Calculations on the (Sc_Hf–Mg_Hf) defect complex in o-hafnium dioxide (Pca2₁) with HSE06 (remark: the host may rearrange around Mg_Hf(0)) yield a pair binding energy for (Mg_Hf–Sc_Hf)⁻ formed from Mg_Hf⁰ + Sc_Hf⁻ (positive if bound) of 0.82 eV.